Simulation summary

| formula | system | functional | remark | net Ir deposition per ALD cycle at 300 °C [atoms/nm²] | net Ir deposition per ALD cycle at 400 °C [atoms/nm²] |
|---|---|---|---|---|---|
| thermal ALD of Ir on Ir(211) from Ir(acac)(CO)2, then NH3 | doses: 10 Pa for 2 s then 100 Pa for 10 s, with 5 s purges, acac: acetylacetonate | a mean-field microkinetic model on rev-vdW-DF2 (worse than guessing on published processes) | this model missed its lab check; every site acts as a step edge in the model; the precursor already loosens a ligand as it lands; the model has no sink for the precursor's carbon, so any that stays limits growth; self-limited growth | 3.9 | 4.1 |